DFT results

When NaHClF in Pmn21, no. 31 is calculated with r²SCAN+D3(BJ)-ATM, the highest phonon frequency at q = 0 for the cell used in the calculation is 2474 cm^-1 and the enthalpy of mixing ΔH_mix from the Pnnm end members NaHF2 and NaHCl2 is 7.960 meV per atom. We ran PET-OMAD-S (machine-learned potential) on Pd2Ag2Ga in Fmmm, no. 69 and found that its highest phonon frequency at q = 0 for the cell used in the calculation is 229.0 cm^-1. When SrCdC2N4 in P2/m, no. 10 is calculated with r2SCAN meta-GGA, the highest phonon frequency at q = 0 for the cell used in the calculation is 2093 cm^-1 and the enthalpy of mixing ΔH_mix from the R-3m end members CdCN2 and SrCN2 is 22.23 meV per atom. We ran HSE06 hybrid DFT on marcasite-type RuSb2 in Pnnm, no. 58 and found that its highest phonon frequency at q = 0 for the cell used in the calculation is 258.6 cm^-1. When Lu2O2HF in R3m, no. 160 is calculated with SevenNet-l3i5 (machine-learned potential), the highest phonon frequency at q = 0 for the cell used in the calculation is 1069 cm^-1 and the enthalpy of mixing ΔH_mix from the R-3m end members LuOH and LuOF is 50.78 meV per atom. We ran MACE-MPA-0 (machine-learned potential) on Bi2O2S in Fmmm, no. 69 and found that its highest phonon frequency at q = 0 for the cell used in the calculation is 493.9 cm^-1. When SrSn2As2 in C2/m is calculated with DFT (PBEsol), the highest phonon frequency at q = 0 for the cell used in the calculation is 187.9 cm^-1. We ran r2SCAN meta-GGA on AgMgAlTe3 in Cm, no. 8 and found that its highest phonon frequency at q = 0 for the cell used in the calculation is 331.2 cm^-1 and its orientationally averaged effective hole mass (harmonic average) is 0.661 m_0. When Sc3CSn in Pm-3m is calculated with r2SCAN meta-GGA, the highest phonon frequency at q = 0 for the cell used in the calculation is 531.2 cm^-1, the Poisson's ratio from the Hill-averaged bulk and shear moduli is 0.179, the polycrystalline longitudinal elastic wave velocity vl is 6.876 km s⁻¹, the transverse sound velocity vt of the polycrystalline aggregate is 4.298 km s⁻¹ and the Debye temperature from elastic constants is 532.1 K. We ran MACE-MPA-0 (machine-learned potential) on Ta2CuAgAl2 in C2/m and found that its highest phonon frequency at q = 0 for the cell used in the calculation is 437.4 cm^-1 and its enthalpy of mixing ΔH_mix from the Imma end members TaCuAl and TaAgAl is 12.02 meV per atom. We ran r2SCAN meta-GGA on K4Ba4As3P in P-43m, no. 215 and found that its highest phonon frequency at q = 0 for the cell used in the calculation is 175.1 cm^-1 and its enthalpy of mixing ΔH_mix from the F-43m end members KBaP and KBaAs is 1.020 meV per atom. We ran r2SCAN meta-GGA on SrCaSn in Pnma, no. 62 and found that its highest phonon frequency at q = 0 for the cell used in the calculation is 189.3 cm^-1. When ZnSnSbP in Cc, no. 9 is calculated with DFT-LDA, the highest phonon frequency at q = 0 for the cell used in the calculation is 343.5 cm^-1 and the enthalpy of mixing ΔH_mix from the I-42d end members ZnSnP2 and ZnSnSb2 is 21.45 meV per atom. When ordered Zn0.75Hg0.25Se in Amm2, no. 38 is calculated with PET-MAD-S 1.6 (machine-learned potential), the highest phonon frequency at q = 0 for the cell used in the calculation is 217.9 cm^-1 and the enthalpy of mixing ΔH_mix from the P42/mnm end members HgSe and ZnSe is 20.84 meV per atom. When Ba4SiGeO8 in Pmn21 is calculated with SevenNet-0 (machine-learned potential), the highest phonon frequency at q = 0 for the cell used in the calculation is 857.0 cm^-1. When Ga2SbTe4 in I4/m is calculated with PET-MAD-S 1.6 (machine-learned potential), the highest phonon frequency at q = 0 for the cell used in the calculation is 231.4 cm^-1. When Fr2CuAgSO3 in Cm, no. 8 is calculated with HSE06 hybrid DFT, the highest phonon frequency at q = 0 for the cell used in the calculation is 621.8 cm^-1. We ran r2SCAN meta-GGA on Ag2AsPN4 in I-4 and found that its highest phonon frequency at q = 0 for the cell used in the calculation is 981.4 cm^-1 and its enthalpy of mixing ΔH_mix from the I-42d end members AgPN2 and AgAsN2 is 4.759 meV per atom. When Ag2Cd2I5Cl in Cm, no. 8 is calculated with PET-OMAD-S (machine-learned potential) (remark: doubtful: it relaxed to a cell whose proportions differ from the given one's by over 8%), the highest phonon frequency at q = 0 for the cell used in the calculation is 177.3 cm^-1 and the enthalpy of mixing ΔH_mix from the C2/m end members AgCdCl3 and AgCdI3 is -5.174 meV per atom. We ran r2SCAN meta-GGA on Sc5GaN6 in Cm and found that its highest phonon frequency at q = 0 for the cell used in the calculation is 619.7 cm^-1 and its enthalpy of mixing ΔH_mix from the F-43m end members GaN and ScN is 38.50 meV per atom. We ran DFT-LDA on Ba3As2 in P-3m1, no. 164 and found that its highest phonon frequency at q = 0 for the cell used in the calculation is 139.6 cm^-1. We ran MACE-MPA-0 (machine-learned potential) on AlB2-type MnB2 in P6/mmm, no. 191 (+1.5% uniaxial strain along [1-100], other dimensions held) and found that its highest phonon frequency at q = 0 for the cell used in the calculation is 849.5 cm^-1, its energy relative to the unstrained structure is 2.738 meV per atom and its uniaxial stress σ (positive in tension) is 8.045 GPa. We ran PET-OMat-S (machine-learned potential) on CuCrO2 in Cmcm, no. 63 (+3% uniaxial strain along [100], other dimensions held) and found that its highest phonon frequency at q = 0 for the cell used in the calculation is 704.0 cm^-1. When In6Sb2SeS3 in Amm2, no. 38 is calculated with PET-OMAD-S (machine-learned potential), the highest phonon frequency at q = 0 for the cell used in the calculation is 228.5 cm^-1. We ran PET-OMat-S (machine-learned potential) on Cs5CuSbAs in R3m, no. 160 and found that its highest phonon frequency at q = 0 for the cell used in the calculation is 229.8 cm^-1 and its enthalpy of mixing ΔH_mix from the R-3m end members Cs5CuSb2 and Cs5CuAs2 is -0.332 meV per atom. When GeSe in P21/m, no. 11 (on the lattice of SnSe) is calculated with rVV10, the highest phonon frequency at q = 0 for the cell used in the calculation is 183.8 cm^-1. We ran MACE-MPA-0 (machine-learned potential) on Ba2BiSbO6 in R-3, no. 148 and found that its highest phonon frequency at q = 0 for the cell used in the calculation is 665.3 cm^-1. We ran PET-OMat-S (machine-learned potential) on SrCaRh3Mg in R3m, no. 160 and found that its highest phonon frequency at q = 0 for the cell used in the calculation is 308.6 cm^-1 and its enthalpy of mixing ΔH_mix from the R-3m end members Ca2Rh3Mg and Sr2Rh3Mg is 7.660 meV per atom. We ran HSE06+D3(BJ) on AlSH in P1, no. 1 and found that its highest phonon frequency at q = 0 for the cell used in the calculation is 4313 cm^-1. When half-Heusler HfRhAs is calculated with SOGGA11, the highest phonon frequency at q = 0 for the cell used in the calculation is 210.3 cm^-1. When PtMn in P4/mmm, no. 123 (-1.6% uniaxial strain along [001]) is calculated with MACE-MPA-0 (machine-learned potential), the highest phonon frequency at q = 0 for the cell used in the calculation is 227.8 cm^-1, the energy relative to the unstrained structure is 1.194 meV per atom and the uniaxial stress σ (positive in tension) is -1.445 GPa. We ran PET-OMAD-S (machine-learned potential) on GaAl2PAs2 in Imm2, no. 44 and found that its highest phonon frequency at q = 0 for the cell used in the calculation is 417.6 cm^-1.